compound	case	functional	remark	peak cross-section of the O K-edge absorption (1st of 3 peaks) [Mb]	peak cross-section of the O K-edge absorption (2nd of 3 peaks) [Mb]	peak cross-section of the O K-edge absorption (3rd of 3 peaks) [Mb]
a-InGaZnO4 cooled at a rate of 270 × 10¹² K/s	O atom (neighbours Ga at 1.87 Å (which has 4 O), Ga at 2.09 Å (5 O), Zn at 2.15 Å (4 O), Zn at 2.29 Å (5 O), In at 2.32 Å (6 O)), defect-free, quenched sample 4, rearranged to a lower-energy structure, broadened by 1 eV, energy axis aligned to the experimental ZnO peak	LAK with a full core hole on r2SCAN geometries	not checked against measurements; a learned potential made the glass	1.35	0.88	0.65